Computed values

crystal  space group  theory  remark  B/G ratio  compressional wave velocity [km/s]  sound velocity v_T (shear mode) [km/s]  average elastic wave velocity v_m [km/s]  Debye temp. [K]  κ_L,min [W/mK]
ScPdAuAl  F-43m  DFT (r2SCAN)  metallic, and in good metals electrons carry most of the heat  5.59  4.23  1.61  1.82  212  0.63
MnRhGeO6  P42nm  r2SCAN+U  -  2.20  8.07  4.29  4.80  670  2.0
BaBi2F12  P-1  r2SCAN+rVV10  -  1.68  2.94  1.69  1.88  230  0.60
Rb3LaAs2O6  P-3m1  DFT (r2SCAN)  -  1.70  3.99  2.29  2.55  279  0.65
C7H9BrClNO4  P-1  r2SCAN+rVV10  -  2.41  3.24  1.67  1.87  254  0.76
Sr2Pd4Ga3Sb  P-4m2  DFT (r2SCAN)  metallic, and in good metals electrons carry most of the heat  3.55  3.98  1.80  2.03  220  0.56
ScCoRuSi  F-43m  DFT (r2SCAN)  -  1.84  6.93  3.89  4.33  546  1.5
CaMgSn  P4/nmm  DFT (r2SCAN)  -  1.34  4.82  2.95  3.26  321  0.66
ZrFe4Ni  F-43m  DFT (r2SCAN)  metallic, and in good metals electrons carry most of the heat  2.12  5.76  3.10  3.46  435  1.2
Fe4AgAl5  P4/mmm  DFT (r2SCAN)  metallic, and in good metals electrons carry most of the heat  1.45  6.14  3.68  4.07  515  1.4
Ba4In3Sn  Pmm2  DFT (r2SCAN)  metallic, and in good metals electrons carry most of the heat  1.77  2.95  1.67  1.86  160  0.29
LiNbO3-type MnSnO3  -  r2SCAN+U  -  2.21  6.81  3.61  4.04  528  1.5
VCo6Al5  Cmmm  DFT (r2SCAN)  metallic, and in good metals electrons carry most of the heat  1.48  7.34  4.38  4.84  638  1.8
Hf2Cr3Ir  P63/mmc  DFT (r2SCAN)  metallic, and in good metals electrons carry most of the heat  1.73  4.49  2.56  2.85  338  0.85
BaZn2P2  I4/mmm  DFT (r2SCAN)  -  1.83  4.52  2.54  2.82  304  0.70
Ag2CuAlTe4  I-4  r2SCAN+rVV10  metallic, and in good metals electrons carry most of the heat  11.1  3.18  0.90  1.03  100  0.30
CaMg30FeO32  P4/mmm  r2SCAN+U  -  1.28  9.57  5.92  6.53  918  2.7
InTa7O19  P-6c2  DFT (r2SCAN)  -  4.41  5.65  2.36  2.67  344  1.1
LaScPt2  R-3m  DFT (r2SCAN)  metallic, and in good metals electrons carry most of the heat  2.93  3.59  1.74  1.95  206  0.49
CaFeAl9  P63/mmc  DFT (r2SCAN)  metallic, and in good metals electrons carry most of the heat  2.85  6.32  3.09  3.47  398  1.0
Ti3Zn2  I4/mmm  DFT (r2SCAN)  metallic, and in good metals electrons carry most of the heat  3.05  5.26  2.51  2.82  335  0.91
Ti3InN  Cmcm  DFT (r2SCAN)  metallic, and in good metals electrons carry most of the heat  1.75  6.43  3.66  4.07  491  1.3
Ca4AuSn3  P4/mmm  DFT (r2SCAN)  metallic, and in good metals electrons carry most of the heat  1.74  3.83  2.18  2.43  241  0.51
monoclinic BaBiO3  C2/m  DFT (r2SCAN)  -  2.58  4.78  2.42  2.71  317  0.82